First-principles data

DFT (PBE) predicts that the cubic Rb$_{2}$Se (110) surface (5.7 Å slab) has a specific surface energy of 0.19 J/m^2.

DFT (PBE) predicts that the TiTaC$_{2}$ (11$\bar{2}$0) surface [R$\bar{3}$m] (9.3 Å slab) (remark: doubtful: it includes the strain energy of another functional's geometry) has a specific surface energy of 3.66 J/m^2.

DFT (PBEsol) predicts that the Hf$_{2}$TiC$_{3}$ (001) surface [Immm] (19.1 Å slab) has a specific surface energy of 3.83 J/m^2.

DFT (r2SCAN) gives the alpha-LiFeO2-type LiInO$_{2}$ (110) surface (7.7 Å slab) a specific surface energy of 1.69 J/m^2.

CHGNet 0.3.0 (machine-learned potential) predicts that the (110) surface of V2CB [P4/mmm] (8.4 Å film) has a specific surface energy of 1.36 J/m^2.

rev-vdW-DF2 gives the (100) surface of WMoN2 [Imm2] (4.3 Å film) (remark: doubtful: it includes the strain energy of another functional's geometry) a specific surface energy of 2.41 J/m^2.

rSCAN predicts that the Zr$_{3}$Al (0001) surface [P6$_{3}$/mmc] (5.0 Å slab) (remark: doubtful: it includes the strain energy of another functional's geometry) has a specific surface energy of 1.73 J/m^2.

DFT (PBEsol) predicts that the Si$_{2}$C (100) surface [Imm2] (9.7 Å slab) (remark: doubtful: it includes the strain energy of another functional's geometry) has a specific surface energy of 1.78 J/m^2.